{"compound": "BaNiS2", "space_group": "#129", "method": "r²SCAN", "net spin moment [μB per atom]": 0.00}
{"compound": "BaMn3(PO4)3", "space_group": "#74", "method": "r2SCAN+U", "net spin moment [μB per atom]": 0.74}
{"compound": "Gd2Ti4O11", "space_group": "#15", "method": "r²SCAN", "net spin moment [μB per atom]": 0.00}
{"compound": "NiFe2(PO4)2", "space_group": "P21/c", "method": "r2SCAN+U", "net spin moment [μB per atom]": 0.15}
{"compound": "NH4V(NH3)O(PO4)", "space_group": "P21", "method": "r2SCAN+U+rVV10", "net spin moment [μB per atom]": 0.06}
{"compound": "BaY2CuO5", "space_group": "Pnma", "method": "r²SCAN", "net spin moment [μB per atom]": 0.00}
{"compound": "Sr3TaO6", "space_group": "#14", "method": "r²SCAN", "net spin moment [μB per atom]": 0.10}
{"compound": "SrMnTeO6", "space_group": "P312", "method": "r2SCAN+U", "net spin moment [μB per atom]": 0.00}